Within r²SCAN, lead replacing indium in In1 Mn1 Sc1 Se3 [Cmcm] (1 of 6 replaced) (remark: not the ground state) is found to have a near-Fermi-level density of states (DOS, window half-width ≈ 0.4 eV) of 0.086 states/eV per atom, a spin polarisation near the Fermi level of -77.99 %, a total magnetic moment per cell of 29 μB and a largest local spin magnetic moment μ_spin of 4.276 μB.
Within r²SCAN, a neutral Zn-on-Mg antisite (4-fold site) in Mg5Zn4Al4 [P-1] (26-atom cell) is found to have a near-Fermi-level density of states (DOS, window half-width ≈ 0.4 eV) of 0.365 states/eV per atom.